Task: estimate the HSE06 ΔSCF on r2SCAN+rVV10 geometries result for a Zr atom (in C11H24N3Zr; bonded to 3 N and 2 C, and to 2 O of the surface) of reacted ZrCp(NMe2)3 (turned into C11H24N3Zr (with H from the slab, on Hf and O)) on hydroxylated monoclinic HfO2(001) surface (7.6 bridging OH/nm²) (coverage = 0.95/nm2) (remark: not checked against measurements; other products may be lower; less sure for a transition metal in a compound).
Answer: ΔE_B Zr 3d5/2 relative to ZrCp(NMe2)3 in the gas phase, Zr with 3 N and 5 C neighbours 0.64 eV

Task: estimate the r2SCAN+rVV10 result for (Zn, W)-codoped GaN in the rocksalt structure (25% and 8.33% of cation sites, respectively) (fully relaxed Ga32Zn12W4N48 supercell, one special quasi-random structure).
Answer: N effective coordination number 5.6 and average bond distance of N to its bonded neighbors 2.108 Å